Simulation summary

## monoclinic Cu2GeO2 (space group C2/c)
PET-MAD-S 1.6 (machine-learned potential) results
volume: 13 A^3/atom

## YInGaAlSb4 (space group Pm)
optPBE-vdW results
ΔEf: -0.2 eV/atom

## trigonal Ga2Al2N3P (space group P3m1)
SevenNet-l3i5 (machine-learned potential) results
K0: 125 GPa

## trigonal Ir7Rh2 (space group P-31m)
HSE06 results
remark: without LO-TO splitting
highest phonon wavenumber at q = 0 (without LO–TO splitting): 212 cm-1